Computed values

## Ga3In3P2As4 [P3m1], neutral V_In center (next to 1 As and 3 P), 48-atom supercell, elemental reference states
r2SCAN+D3(BJ)-ATM results
remark: doubtful
defect formation energy: 4.15 eV

## Re4W2Ta [I4mm]
OFR2 results
density of states within about 0.4 eV of the Fermi energy: 0.780 states/eV per atom

## V5Ge(010) surface [Cmmm], 12.2 Å thick film
GGA-PBEsol results
calculated E_gap: 0.00 eV

## In7N6As [P1], neutral V_In center (site 5 of 7), 28-atom supercell, elemental reference states
HSE06 results
remark: doubtful: it includes the strain energy of another functional's geometry
defect formation energy: 3.45 eV

## AuLaS2 [Pbcm], Cl_S center (5-fold site), 1 out of 16
HSE06 results
substitutional energy: 0.62 eV

## Cd4PbS3Se2 [C2/m], Mn_Cd center (next to 3 S and 3 Se), 1 out of 12
HSE06 results
calculated largest energy gap near the Fermi level: 1.070 eV
calculated energy separation between the highest filled and lowest empty states: 1.070 eV
cell spin magnetic moment: 5 μB
max. atomic spin moment ms: 4.599 μB

## BiPbSbO6 [P312]
AM05 results
formation energy per atom: -1.12 eV per atom

## SnGe12Si3 [P3m1], neutral V_Ge center (site 5 of 12), periodic cell with 64 atoms
GGA-PBEsol results
remark: doubtful
cell spin magnetic moment: 0.220 μB
max. atomic spin moment ms: 0.036 μB